| Compound | Case | Functional | Remark | Result |
|---|---|---|---|---|
| the aqueous cleavage of the Si-Ge bond of SiH2(GeH3)-GeH3 (a cluster model of SiGe) by water (helped by H3PO4) | 3 further explicit waters, etchant at 1 mol/L, direct path with no adduct | PBE0-D3(BJ)/SMD//B3LYP-D4 | this method missed its lab check; the change with temperature is unreliable; ωB97M-V's barriers for Ge and SiGe are far above those from measured etch rates | log10 of the per-bond transition state theory rate in s⁻¹ at 80 °C in 1 M etchant -8.6; log10 of the per-bond transition state theory rate in s⁻¹ at 160 °C in 1 M etchant -6.4 |
| amorphous Si3N4 surface with 4.3 NH2 nm⁻² and 4.3 NH nm⁻² | reaction N-H* + Ru(cymene)(chd) → N-Ru(cymene)(chd·H)* (Ru(cymene)(chd) = (1,3-cyclohexadiene)(p-cymene)ruthenium) at a full inhibitor layer of acetic acid (bound by AcOH + NH2* → C2H3O2* + NH3; 4.3 per nm²), 10 Pa gas pressure, 1.16 nm² cell | transition-state theory on optB88-vdW//r2SCAN+rVV10 | not checked against measurements; a spectator ligand has slipped on or left its metal; its edge-sharing tetrahedra may be unusually reactive; one patch of a glass that a learned potential made; the product can fall back, so it assumes a further step that takes 1 s; the slab has a lower form; with estimated vibrations | log10 of the net rate per site in s⁻¹ at 150 °C, for this reaction in the absence of competing ones -24.1; log10 of the net rate per site in s⁻¹ at 250 °C, for this reaction in the absence of competing ones -22.3; log10 of the net rate per site in s⁻¹ at 350 °C, for this reaction in the absence of competing ones -21.1 |
| clean (100) surface of MgO | C atom (bonded to 3 H and N; one of 8 alike) of intact adsorbed Ti(NMe2)4, surface concentration Γ = 0.71 nm⁻² | r2SCAN+rVV10 | - | shortest C–H bond length 1.09 angstrom; largest bond length d(C–H) 1.10 angstrom; C–N bond length 1.45 angstrom; height z (z = 0 at the top heavy atom of the adsorbate-free surface) 5.3 angstrom |
| polar Pca2₁ Hf0.5Zr0.5O2 with cation-site fractions of 3.12% La and 3.12% Ta | no applied stress, one SQS realization with cell contents Hf15Zr15LaTaO64 | DFT-r2SCAN | not checked against measurements | tr(ε∞)/3 4.89 |
| single W adatom on a 1-ML pseudomorphic Ag overlayer on Mo(110) | - | r2SCAN+rVV10 | the clean slab's structure differs between functionals; the added element's arrangement is assumed | ΔE for adatom–surface atom exchange -3.820 eV |
| the gas-phase reaction W(C6H6)2 → W(C6H6) + C6H6 | - | r2SCAN-D4//PBE0-D3(BJ) | not checked against measurements; a ground state's spin is unsure | enthalpy of reaction at 298 K 385.3 kJ/mol |
| Y-doped tetragonal (P42/nmc) Hf0.5Zr0.5O2 with Y on 12.5% of cation sites and compensating vacancies on 3.12% of O sites | polar-phase (111) in-plane lattice, ε∥ = 0%, this phase in its lowest-energy epitaxial orientation, single quasirandom Hf14Zr14Y4O62 supercell | r2SCAN+rVV10 | the tetragonal cell is distorted, and is tetragonal only on average | mean Z* of Y 3.97 e; mean Z* of Hf 5.17 e; mean Z* of Zr 5.33 e; mean Z* of O -2.63 e |
| bcc Ca | - | DFT-r2SCAN | not checked against measurements; the lattice has imaginary phonons at 295 K in one or more functionals | ρ₀λ product (constant mean free path approximation) 11.0 ×10⁻¹⁶ Ω m² |